Calculated properties

| formula | system | theory | remark | hole capture cross-section σ$_{p}$ at 300 K via direct multiphonon emission, defect charge q = 0 before capture [cm²] |
|---|---|---|---|---|
| monoclinic HfO$_{2}$ | F$_{\mathrm{i}}$, net spin 2 μB at charge +1 and 1 μB at charge 0, in a metastable form at charge +1 | HISS + one-dimensional multiphonon theory with HSE06 coupling | the same atoms are lower as another defect; the host also self-traps holes; from an extrapolated curve; near or past the s-wave limit, so it only shows fast capture; such values missed their lab check badly, and real capture can be far faster | 2.3e-14 |